{"compound": "Ba2Ir2Sn", "space_group": "C2/c", "method": "r2SCAN", "Ba 5d partial density of states at the Fermi level per eV per Ba atom": 0.14, "Ir 5d partial density of states at the Fermi level per eV per Ir atom": 0.22, "Sn 5s partial density of states at the Fermi level per eV per Sn atom": 0.010, "Sn 5p partial density of states at the Fermi level per eV per Sn atom": 0.20}
{"compound": "HoLiNa2Cl6", "space_group": "R3", "method": "HSE06", "remark": "4f levels left out", "calculated smallest direct gap [eV]": 6.96}
{"compound": "Cu3Te2S2", "space_group": "C2/m", "method": "r2SCAN", "mean Cu Bader volume [Å3]": 13.4, "mean Te Bader volume [Å3]": 29.2, "mean S Bader volume [Å3]": 22.3}
{"compound": "CaSr2N", "space_group": "Immm", "method": "r²SCAN+rVV10", "mean ε2 over 800–2500 nm (interband only, no Drude term)": 6.7}
{"compound": "C10H5BrCl2N2", "space_group": "P2_1", "method": "r²SCAN+rVV10 shifted to the HSE06 gap", "index of refraction along b at a wavelength of 589 nm": 1.79, "n(589 nm) at 20° from c": 1.88, "principal refractive index at 589 nm (37° from a)": 1.99}
{"compound": "Pt2Mo", "space_group": "Cmcm", "method": "r2SCAN", "Drude plasma energy ħΩ_p [eV]": 5.38, "Fermi-surface rms average of vF [×10⁵ m/s]": 4.91, "λ × ρ0 [×10⁻¹⁶ Ω m²]": 9.24, "smallest principal plasma frequency [eV]": 4.13, "highest plasma frequency ωp in any direction [eV]": 7.14, "best-axis ρλ [×10⁻¹⁶ Ω m²]": 6.00}
{"compound": "Ti2GaS4", "space_group": "Fd-3m", "method": "r2SCAN", "formation enthalpy [eV per atom]": -1.34}
{"compound": "ordered SrPd2As1.5P0.5", "space_group": "P-4m2", "method": "r2SCAN", "volume-specific absorption cross-section σ_abs/V of a small sphere in H₂O (400–700 nm) [μm²/μm³]": 34, "volume-specific absorption cross-section σ_abs/V of a small sphere in H₂O (700–1350 nm) [μm²/μm³]": 5.2}
{"compound": "C8H8NO9Pr", "space_group": "P-1", "method": "r²SCAN+rVV10", "mean N Bader volume [Å3]": 13.8, "mean H Bader volume [Å3]": 3.3, "mean Pr Bader volume [Å3]": 16.3, "mean C Bader volume [Å3]": 7.6, "mean O Bader volume [Å3]": 15.2}
{"compound": "Zn3PtSc", "space_group": "P2_1/m", "method": "r2SCAN", "reflectance at 450 nm [%]": 52, "reflectance at 550 nm [%]": 55, "reflectance at 633 nm [%]": 62, "reflectance at 650 nm [%]": 63}
{"compound": "HfMg5Sc4", "space_group": "P4/mmm", "method": "r2SCAN", "mean Sc Bader volume [Å3]": 17.9, "mean Mg Bader volume [Å3]": 21.7, "mean Hf Bader volume [Å3]": 47.6}
{"compound": "Ga2IrRuCa", "space_group": "P4/nmm", "method": "r2SCAN", "mean Ca Bader volume [Å3]": 13.2, "mean Ru Bader volume [Å3]": 20.9, "mean Ir Bader volume [Å3]": 26.6, "mean Ga Bader volume [Å3]": 14.9}